compound & symmetry & system & theory & remark & result \\
\hline
MoWTa$_{2}$P$_{4}$ & Amm2, No. 38 & neutral missing Ta atom (V$_{\mathrm{Ta}}$) (site 1 of 2), 24-atom cell, from the pure elements & r²SCAN & - & E$_{form}$ 3.49 eV \\
In$_{3}$AlGa$_{4}$P$_{8}$ & Pm, No. 6 & - & HSE06 & doubtful: it includes the strain energy of another functional's geometry & mixing enthalpy with respect to Pm GaAlP$_{2}$ and Pm GaInP$_{2}$ 1.950 meV atom⁻¹ \\